First-principles data

Q: What does HSE06 hybrid DFT give for Sr4Ta2PN5 (C2/c) (far configuration)?
A: The d_min(P–P) is 6.965 Å.

Task: estimate the HSE06 hybrid DFT result for Ba2Ga4PSe7 (P1) (middle pair).
Answer: d_min(P–P) 2.259 Å